Calculated properties

Task: estimate the r2SCAN result for SrAu2Zn9 (space group I41/amd).
Answer: mean Bader basin volume (Sr) 18.8 Å³, mean Bader basin volume (Au) 22.5 Å³ and mean Bader basin volume (Zn) 15.2 Å³

Task: estimate the r2SCAN result for Pd8InBi2 (space group Immm).
Answer: mean Bader basin volume (Pd) 17.3 Å³, mean Bader basin volume (In) 14.7 Å³ and mean Bader basin volume (Bi) 21.0 Å³

Task: estimate the r²SCAN+rVV10 result for La4SnSbS2 (space group P2/m).
Answer: mean Bader basin volume (La) 24.0 Å³, mean Bader basin volume (Sn) 42.0 Å³, mean Bader basin volume (Sb) 42.0 Å³ and mean Bader basin volume (S) 30.7 Å³

Q: What does r²SCAN+U give for Ca2MnHfO6 (space group P21/c)?
A: The mean Bader basin volume (Ca) is 11.4 Å³, the mean Bader basin volume (Mn) is 6.6 Å³, the mean Bader basin volume (Hf) is 9.7 Å³ and the mean Bader basin volume (O) is 12.7 Å³.

Q: What does r2SCAN give for Sr4RhAg3 (space group Pmm2)?
A: The mean Bader basin volume (Sr) is 22.5 Å³, the mean Bader basin volume (Rh) is 37.0 Å³ and the mean Bader basin volume (Ag) is 37.3 Å³.

Q: What does r2SCAN give for SiO2 (space group Pna21)?
A: The mean Bader basin volume (Si) is 2.7 Å³ and the mean Bader basin volume (O) is 19.1 Å³.

Task: estimate the r2SCAN result for Zr6Zn5Ga (space group Immm).
Answer: mean Bader basin volume (Zr) 16.9 Å³, mean Bader basin volume (Zn) 19.5 Å³ and mean Bader basin volume (Ga) 22.1 Å³

Task: estimate the r2SCAN result for Au3In2Sb2 (space group C2/m).
Answer: mean Bader basin volume (Au) 24.7 Å³, mean Bader basin volume (In) 21.1 Å³ and mean Bader basin volume (Sb) 26.1 Å³

Task: estimate the r²SCAN+rVV10 result for Nb3SeCl7 (space group P3m1).
Answer: mean Bader basin volume (Nb) 13.2 Å³, mean Bader basin volume (Se) 27.5 Å³ and mean Bader basin volume (Cl) 26.4 Å³

Task: estimate the r2SCAN result for Zr2TcTl (space group P4/mmm).
Answer: mean Bader basin volume (Zr) 15.4 Å³, mean Bader basin volume (Tc) 23.0 Å³ and mean Bader basin volume (Tl) 27.3 Å³

Task: estimate the r2SCAN result for Ti6NbRh5 (space group Immm).
Answer: mean Bader basin volume (Ti) 9.8 Å³, mean Bader basin volume (Nb) 18.3 Å³ and mean Bader basin volume (Rh) 20.5 Å³

Task: estimate the r2SCAN result for RbLuF4 (space group Cmcm).
Answer: mean Bader basin volume (Rb) 27.0 Å³, mean Bader basin volume (Lu) 11.9 Å³ and mean Bader basin volume (F) 17.9 Å³

Task: estimate the r²SCAN+rVV10 result for La3YBi2 (space group P-4m2).
Answer: mean Bader basin volume (La) 28.8 Å³, mean Bader basin volume (Y) 25.7 Å³ and mean Bader basin volume (Bi) 44.6 Å³

Q: What does r2SCAN give for MgNi2P (space group Cmcm)?
A: The mean Bader basin volume (Mg) is 5.6 Å³, the mean Bader basin volume (Ni) is 14.7 Å³ and the mean Bader basin volume (P) is 16.2 Å³.

Task: estimate the r2SCAN result for Hf4GaN2 (space group Cmcm).
Answer: mean Bader basin volume (Hf) 14.3 Å³, mean Bader basin volume (Ga) 22.5 Å³ and mean Bader basin volume (N) 12.4 Å³

Q: What does r²SCAN+rVV10 give for LaMnInTe3 (space group Cmcm)?
A: The mean Bader basin volume (La) is 23.3 Å³, the mean Bader basin volume (Mn) is 16.1 Å³, the mean Bader basin volume (In) is 31.0 Å³ and the mean Bader basin volume (Te) is 44.5 Å³.

Q: What does r2SCAN give for IrSn2 (space group Fm-3m)?
A: The mean Bader basin volume (Ir) is 24.4 Å³ and the mean Bader basin volume (Sn) is 20.1 Å³.

Task: estimate the r2SCAN result for WCo3 (space group I4/mmm).
Answer: mean Bader basin volume (W) 13.5 Å³ and mean Bader basin volume (Co) 10.8 Å³

Q: What does r2SCAN give for VMnAs2 (space group P-3m1)?
A: The mean Bader basin volume (V) is 10.8 Å³, the mean Bader basin volume (Mn) is 11.2 Å³ and the mean Bader basin volume (As) is 22.4 Å³.

Task: estimate the r2SCAN result for NbAuZnGa (space group Pmmm).
Answer: mean Bader basin volume (Nb) 15.0 Å³, mean Bader basin volume (Au) 21.0 Å³, mean Bader basin volume (Zn) 13.1 Å³ and mean Bader basin volume (Ga) 15.0 Å³

Task: estimate the r²SCAN+rVV10 result for BaP3 (space group P21/c).
Answer: mean Bader basin volume (Ba) 26.8 Å³ and mean Bader basin volume (P) 24.3 Å³

Q: What does r2SCAN give for TlEu(CO3)2 (space group C2/c)?
A: The mean Bader basin volume (Tl) is 28.3 Å³, the mean Bader basin volume (Eu) is 15.1 Å³, the mean Bader basin volume (C) is 3.1 Å³ and the mean Bader basin volume (O) is 15.1 Å³.

Task: estimate the r2SCAN result for LuCoC2 (space group Amm2).
Answer: mean Bader basin volume (Lu) 12.5 Å³, mean Bader basin volume (Co) 11.9 Å³ and mean Bader basin volume (C) 10.3 Å³

Task: estimate the r²SCAN+rVV10 result for MgGaAlTe3Se (space group P1).
Answer: mean Bader basin volume (Mg) 7.5 Å³, mean Bader basin volume (Ga) 17.2 Å³, mean Bader basin volume (Al) 7.9 Å³, mean Bader basin volume (Te) 46.6 Å³ and mean Bader basin volume (Se) 39.4 Å³